DFT results

a-HfO₂/ML-WS₂, S vacancy (charge -1; spin moment 1 μB; 1.5 Å into the monolayer WS2 from the interface; nearest its centre are W at 2.4 Å, W at 2.4 Å and W at 2.4 Å) in a stack by PBEsol on HSE06+D3(BJ) geometries (remark: atoms' shifts narrowly missed their lab check; one small model of the interface) → defect-induced initial-state W 4f CLS of a single atom at 3.9 Å from the centre of the defect -0.30 eV, defect-induced initial-state O 1s CLS of a single atom at 3.9 Å from the centre of the defect -0.06 eV, initial-state contribution to the defect-induced W 4f binding-energy shift ΔEB, averaged over 2 atoms at a distance of 4.0 Å from the defect center -0.31 eV, defect-induced initial-state Hf 4f CLS of a single atom at 4.0 Å from the centre of the defect -0.02 eV, defect-induced initial-state O 1s CLS of a single atom at 4.3 Å from the centre of the defect -0.04 eV